Q: What does r2SCAN+rVV10 give for bis(acetylacetonato)dioxomolybdenum adsorbed on a full inhibitor layer of acetic acid (bound by AcOH + NH2* → C2H3O2* + NH3; 4.3 per nm²), less one molecule per cell, on a-Si3N4 with 4.3 NH2/nm² and 4.3 NH/nm² (1.16 nm² cell) (remark: crowded by its periodic images; one patch of a glass that a learned potential made; the slab has a lower form)?
A: The shortest adsorbate–surface O–H distance (O of the adsorbate, H of the surface) is 2.07 Å, the vertical position of the precursor's Mo atom relative to the topmost non-hydrogen atom of the unperturbed layer, positive above is 0.1 Å and the net molecular charge in the adsorbed state (Bader partitioning) is -0.01 e.

Q: What does r2SCAN+rVV10 give for bis(acetylacetonato)dicarbonylruthenium adsorbed on a-SiO2 (4.1 OH/nm²) (1.45 nm² cell) (remark: one patch of a glass that a learned potential made; the slab has a lower form)?
A: The shortest adsorbate–surface O–H distance (O of the adsorbate, H of the surface) is 1.76 Å and the net molecular charge in the adsorbed state (Bader partitioning) is 0.08 e.

Task: estimate the r2SCAN+rVV10 result for Mo(CO)6 adsorbed on a full inhibitor layer of ethanethiol (bound by EtSH + OH* → C2H5S* + H2O; 4.5 per nm²), less one molecule per cell, on a-Al2O3 (7.2 OH/nm²) (1.11 nm² cell) (remark: one patch of a glass that a learned potential made; the slab has a lower form).
Answer: shortest adsorbate–surface O–H distance (O of the adsorbate, H of the surface) 2.21 Å, vertical position of the precursor's Mo atom relative to the topmost non-hydrogen atom of the unperturbed layer, positive above 1.7 Å and net molecular charge in the adsorbed state (Bader partitioning) -0.04 e

Q: What does r2SCAN+rVV10 give for tricarbonyl(trimethylenemethane)ruthenium adsorbed on amorphous MoO3 with 4.1 OH per nm² (a model of molybdenum's native oxide) (1.46 nm² cell) (remark: one patch of a glass that a learned potential made)?
A: The shortest adsorbate–surface O–H distance (O of the adsorbate, H of the surface) is 2.04 Å and the net molecular charge in the adsorbed state (Bader partitioning) is 0.03 e.

Q: What does r2SCAN+rVV10 give for bis(acetylacetonato)dicarbonylruthenium adsorbed on AlN(0001) with θ(NH2) = 0.75 and θ(NH3) = 0.25 per top-layer Al atom (1.00 nm² cell) (remark: crowded by its periodic images; the polar slab has an unscreened field)?
A: The shortest adsorbate–surface O–H distance (O of the adsorbate, H of the surface) is 2.42 Å and the net molecular charge in the adsorbed state (Bader partitioning) is -0.03 e.

Q: What does r2SCAN+rVV10 give for tricarbonyl(1,3-cyclohexadiene)ruthenium adsorbed on a-HfO2 (6.7 OH/nm²) (1.19 nm² cell) (remark: one patch of a glass that a learned potential made)?
A: The shortest adsorbate–surface O–H distance (O of the adsorbate, H of the surface) is 2.17 Å and the net molecular charge in the adsorbed state (Bader partitioning) is -0.03 e.

Q: What does r2SCAN+rVV10 give for dicarbonyl(cyclopentadienyl)(ethyl)ruthenium adsorbed on Cu2O(100) with 5.6 bridging OH per nm² (a model of copper's native oxide) (1.43 nm² cell)?
A: The shortest adsorbate–surface O–H distance (O of the adsorbate, H of the surface) is 2.02 Å and the net molecular charge in the adsorbed state (Bader partitioning) is 0.00 e.